| formula | space group | functional | V/N [Å3/atom] |
|---|---|---|---|
| Gd6WO12 | R-3 | r2SCAN meta-GGA | 14 |